Calculated properties

rutile-type ruthenium(IV) oxide, shear strain of +4.5% between the [100] and [001] directions by DFT (r2SCAN) -> mean density of states in a window of roughly ±0.2 eV centred on EF 0.510 states/eV per atom, E(ε) − E(0) 8.012 meV atom⁻¹, shear stress τ 5.471 GPa
trigonal PdAuSb2 (P-3m1), pressure: 4 GPa by PBEsol+DMFT -> calculated bandgap energy 0.00 eV
BaIrIn2 (Cmcm), at 2 GPa by revTPSS -> mean density of states in a window of roughly ±0.2 eV centred on EF 0.479 states/eV per atom
Hf2Mo (C2/m) by rMS-RPBEl (remark: doubtful: it includes the strain energy of another functional's geometry) -> formation energy per atom -0.05 eV per atom
rhombohedral ordered Mg0.8Zn0.2Se (R-3m) by SevenNet-l3i5 (machine-learned potential) -> lowest zone-centre optic mode frequency (negative when imaginary) 28.48 cm^-1
monoclinic InGa3P2As2 (Cm) by r²SCAN+D3(BJ) -> calculated bandgap energy 1.15 eV
tetragonal tungsten(VI) oxide (P-42_1m), ε_[001] = -1.6%, uniaxial by hybrid DFT (HSE06) -> calculated lowest direct bandgap 2.724 eV [expt.: unstrained WO3 (P21/c): smallest direct gap 3.5 eV (direct optical gap, photoelectrochemical)]
paramontroseite vanadium dioxide, ε_[001] = +1%, uniaxial by PBEsol+DMFT -> highest long-lived on-site d-electron moment in the paramagnetic (PM) phase 0.699 μB, largest instantaneous d-shell magnetic moment 1.586 μB, QP mass enhancement 2.097
monoclinic Pb2MgZnSe4 (Pm) by hybrid DFT (HSE06) -> formation energy per atom -0.77 eV per atom
rhombohedral Mg2LaAu2Ga2 (R-3m) by DFT (r2SCAN) -> formation energy per atom -0.65 eV per atom
Ba2Sb3AsP2 (P1) by hybrid DFT (HSE06) -> atomic volume 30.9 Å³/atom
rhombohedral YCuO3 (R-3c) by hybrid DFT (HSE06) -> mean density of states in a window of roughly ±0.2 eV centred on EF 0.160 states/eV per atom
hexagonal lutetium polonide (P6_3/mmc) by hybrid DFT (HSE06) -> calculated bandgap energy 0.00 eV
orthorhombic FeSnPb (Ima2), AFM stacking of FM (100) layers by DFT (r2SCAN) -> ρ_calc 9.858 g/cm3, mean nearest-neighbour distance 2.817 Å
BaPdBi2 (Cmcm) by PET-OMat-S (machine-learned potential) -> lowest zone-centre optic mode frequency (negative when imaginary) 11.29 cm^-1
trigonal CrSn4C5 (P3m1) by r²SCAN+SOC -> magnetic moment per atom 0.20 μB/atom
orthorhombic silver tricyanomethanide (Ima2), pressure: 6 GPa by rev-vdW-DF2 -> atomic volume 12.5 Å³/atom
Y2TaNbSi2 (P-4m2) by DFT (r2SCAN) -> atomic volume 20.8 Å³/atom
tetragonal Co2NiAl (P4/mmm) by MACE-MPA-0 (machine-learned potential) -> lowest zone-centre optic mode frequency (negative when imaginary) 134.1 cm^-1
cubic HfZrIrCo (F-43m) by DFT (r2SCAN) (remark: not the ground state) -> elastic stiffness coefficient c12 128.5 GPa, elastic stiffness coefficient c44 74.82 GPa, highest spin magnetic moment among all atomic sites 1.693 μB, Hill-averaged Poisson ratio 0.317, longitudinal sound velocity vl (polycrystalline) 4.662 km/s, polycrystalline shear wave velocity 2.415 km/s
orthorhombic W2TiVO8 (Cmmm) by r²SCAN-L (remark: not the ground state) -> magnetic moment per atom 0.23 μB/atom
monoclinic MgAgAlSe3 (Cm), under uniaxial strain of -3% in the [010] direction, other dimensions fixed by DFT (r2SCAN) -> calculated bandgap energy 1.44 eV
Ba4CuAuAs2 (P4/mmm) by BEEF-vdW -> formation energy per atom -0.87 eV per atom
orthorhombic AgNCO (Cmcm), pressure: 6 GPa by r²SCAN+D3(BJ) -> d_max from O to its first coordination shell 1.241 Å, volumetric change -14.57 %